DFT results

crystal, symmetry, system, functional, remark, result
alpha-Al2O3, -, "Bi dopant on an Al site, charge +1, spin 1/2, about C3 symmetry, nucleus: O with 4 Al at 1.83 to 2.00 Å, 4.2 Å from the atom with the most spin, mean of 3 alike", PBEsol on HSE06 geometries, "the sign means little, as η is near 1", ¹⁷O quadrupolar coupling constant C_Q -1.95 MHz
HfSiO4, I41/amd, "Si on Hf's site next to Si on Hf's site, charge +3, spin 3/2, about C1 symmetry, nucleus: O with 1 Si at 1.71 Å and 1 Hf at 2.33 Å, 3.05 Å from the atom with the most spin", r2SCAN on HSE06 geometries, -, ¹⁷O quadrupolar coupling constant C_Q -12.5 MHz; atomic spin population (Voronoi partitioning) 0.806 electrons
ferroelectric orthorhombic HfO2, -, "(Si_Hf–N_O) defect complex, charge 0, spin 1/2, on the O site with 3 Hf at a mean 2.10 Å, about C1 symmetry, nucleus: O with 3 Hf at 2.01 to 2.16 Å, 2.88 Å from the atom with the most spin", r2SCAN on HSE06 geometries, this charge is never the stable one; the electron may be partly the host's own, ¹⁷O quadrupolar coupling constant C_Q 1.80 MHz; atomic spin population (Voronoi partitioning) 0.016 electrons
beta-Ga2O3, C2/m, "(Zn_Ga–Al_Ga) defect complex, charge +1, spin 1, on the Ga site with 4 O at a mean 1.84 Å and the Ga site with 6 O at a mean 2.00 Å, about C1 symmetry, nucleus: O with 3 Ga at 1.87 to 2.03 Å, 3.91 Å from the atom with the most spin", r2SCAN on HSE06 geometries, -, ¹⁷O quadrupolar coupling constant C_Q 0.87 MHz; atomic spin population (Voronoi partitioning) 0.264 electrons
Si2N2O, Cmc21, "Al on Si's site next to P on Si's site, charge +1, spin 1/2, about C1 symmetry, nucleus: O with 2 Si at 1.62 Å, 2.68 Å from the atom with the most spin", r2SCAN on HSE06 geometries, -, ¹⁷O quadrupolar coupling constant C_Q -5.12 MHz; atomic spin population (Voronoi partitioning) 0.029 electrons
MgO, Fm-3m, "Ti on Mg's site next to interstitial H, charge 0, spin 1/2, about Cs symmetry, nucleus: O with 6 Mg at 2.03 to 2.19 Å and 1 H at 2.04 Å, 3.65 Å from the atom with the most spin", r2SCAN on HSE06 geometries, -, ¹⁷O quadrupolar coupling constant C_Q 0.84 MHz; atomic spin population (Voronoi partitioning) -0.008 electrons
cubic Y2O3, -, "(H_i–Ca_Y) defect complex, charge -1, spin 1/2, on the Y site with 6 O at a mean 2.28 Å, about C1 symmetry, nucleus: O with 4 Y at 2.25 to 2.32 Å, 2.76 Å from the atom with the most spin", r2SCAN on HSE06 geometries, this charge is never the stable one, ¹⁷O quadrupolar coupling constant C_Q -0.81 MHz; atomic spin population (Voronoi partitioning) 0.025 electrons
rutile (TiO2), -, "Mo_Ti, charge -1, spin 3/2, about D2h symmetry, nucleus: O with 3 Ti at 1.93 to 2.02 Å, 3.48 Å from the atom with the most spin, mean of 4 alike", DD-PBE0 on HSE06 geometries, "the sign means little, as η is near 1", ¹⁷O quadrupolar coupling constant C_Q 1.41 MHz
ordered Hf0.5Zr0.5O2, Pc, "(Y_Hf–Sc_Hf) defect complex, polar orthorhombic phase, Hf and Zr in alternate (001) planes, charge -1, spin 1/2, about C1 symmetry, nucleus: O with 1 Sc at 2.05 Å, 1 Zr at 2.14 Å, 1 O at 2.33 Å and 1 Y at 2.43 Å, with the most spin", r2SCAN on HSE06 geometries, this charge is never the stable one, ¹⁷O quadrupolar coupling constant C_Q -8.43 MHz; atomic spin population (Voronoi partitioning) 0.508 electrons
baddeleyite (ZrO2), -, "(O_i–Hf_Zr) defect complex, charge +1, spin 1/2, about C1 symmetry, nucleus: O with 1 O at 1.37 Å, 2 Zr at 2.19 to 2.58 Å and 1 Hf at 2.81 Å, part of the defect and with the most spin", r2SCAN on HSE06 geometries, "this charge is never the stable one; the sign means little, as η is near 1", ¹⁷O quadrupolar coupling constant C_Q 13.6 MHz
alpha-quartz SiO2, P3221, "Al on Si's site next to S on O's site, charge +2, spin 1/2, about C1 symmetry, nucleus: O with 1 Si at 1.61 Å and 1 Al at 1.68 Å, 2.82 Å from the atom with the most spin", r2SCAN on HSE06 geometries, -, ¹⁷O quadrupolar coupling constant C_Q -3.82 MHz; atomic spin population (Voronoi partitioning) 0.041 electrons
InGaZnO4, P2/m, "(N_O–N_O) defect complex, Ga and Zn ordered in rows, charge +1, spin 1/2, on the O site with 2 Ga and 2 Zn at a mean 1.99 Å and the O site with 2 Ga and 2 Zn at a mean 1.99 Å, about C2h symmetry, nucleus: O with 2 Ga at 1.88 to 2.16 Å and 2 Zn at 1.97 to 1.99 Å, 3.32 Å from the atom with the most spin, mean of 4 alike", PBEsol on HSE06 geometries, "the sign means little, as η is near 1", ¹⁷O quadrupolar coupling constant C_Q 2.47 MHz
hexagonal La2O3, P-3m1, "(O_i–Si_La) defect complex, charge +2, spin 1/2, about Cs symmetry, nucleus: O with 1 O at 1.32 Å and 2 La at 2.59 Å, part of the defect and with the most spin", r2SCAN on HSE06 geometries, -, ¹⁷O quadrupolar coupling constant C_Q 15.9 MHz; atomic spin population (Voronoi partitioning) 0.519 electrons
zinc-blende GaP, F-43m, "O on P's site next to Si on Ga's site, charge -1, spin 1/2, about C1 symmetry, nucleus: O with 1 Si at 1.60 Å and 1 Ga at 1.94 Å, part of the defect, 2.87 Å from the atom with the most spin", r2SCAN on HSE06 geometries, this charge is never the stable one, ¹⁷O quadrupolar coupling constant C_Q -6.01 MHz; atomic spin population (Voronoi partitioning) 0.033 electrons